- hydroxylated (101) surface of α-cristobalite SiO2, 4.9 OH nm⁻², all single silanols, reaction O-Hf(C5H5)(NMe2)2* + iPrOH → O-Hf(C5H5)(NMe2)(OiPr)* + HNMe2 (co-reactant's ligand exchange; following O-H* + HfCp(NMe2)3 → O-Hf(C5H5)(NMe2)2* + HNMe2; the grafted Hf is bonded to one O of the surface), periodic surface cell, 1.63 nm²: r2SCAN+rVV10 (remark: this method missed its lab check on barriers; a higher saddle may lie on the way; a lower path may exist) activation barrier (from the adsorbed state) 0.86 eV, transition-state energy (relative to the separated reactants) -0.09 eV
- Si(001)-(2×1) with no spectator adsorbates around the reaction site, reaction BH2* → BH* + H* (decomposition of an adsorbed fragment; the group's H moves to a surface Si atom that is three or more bonds from its site, and its B atom bonds to a surface Si atom that is two bonds from its site) at neighbouring atoms of two dimers in one row (Si-BH2 and Si-H), periodic surface cell, 2.36 nm²: HSE06-D3(BJ)//r2SCAN+rVV10 (remark: r2SCAN+rVV10 missed its lab check on barriers; a state with two lone dangling bonds may have a lower, spin-polarized form; the reference surface isn't in its lowest form; the surface rearranged as it relaxed) activation barrier 1.45 eV, reverse barrier 2.11 eV